Q: What does DFT-PBEsol give for AsBa$_2$Na$_3$Sb$_2$Sr [Amm2]?
A: The electron effective mass is 0.20 m_e.

Q: What does DFT-r2SCAN give for the (110) surface plane of AuPd$_2$Zn [Fm$\bar{3}$m] (11.0 Å film)?
A: The mean distance to the closest neighbouring atom is 2.654 angstrom, the film thickness measured between the outermost atomic centers is 9.208 angstrom and the minimum distance between any two atoms is 2.617 angstrom.

Task: estimate the DFT-PBEsol result for the (110) surface of Sc2NiAg [P4/mmm] (4.5 Å film).
Answer: E$_{vac}$ − E$_F$ 3.33 eV

Q: What does DFT-HSE06 give for a free-standing 2D crystal of SSnTe$_3$Zr (remark: doubtful: this k-mesh is coarse for a metal)?
A: The E$_{vac}$ − E$_F$ is 5.32 eV.

Task: estimate the DFT-PBEsol result for a neutral oxygen interstitial in cubic perovskite KTO (40-atom cell, from the pure elements).
Answer: E$_{form}$ 1.78 eV

Task: estimate the DFT-HSE06 result for the (100) surface of GaP [P42/mnm] (13.3 Å film).
Answer: mean distance to the closest neighbouring atom 2.324 angstrom, film thickness measured between the outermost atomic centers 11.26 angstrom and minimum distance between any two atoms 2.262 angstrom

Q: What does TPSS give for a neutral K vacancy in perovskite KNiF3 [Pm-3m] (40-atom cell) (remark: doubtful)?
A: The net magnetic moment of the simulation cell (spin only) is 0.003 μ_B and the largest atomic spin magnetic moment is 1.666 μ_B.

Q: What does DFT-r2SCAN give for a neutral scandium antisite on the molybdenum site (next to 6 Mo and 2 Sc) in Mo$_5$Sc [Cmmm] (36-atom cell)?
A: The electronic density of states near the Fermi level (within about 0.4 eV) is 0.680 states/eV per atom.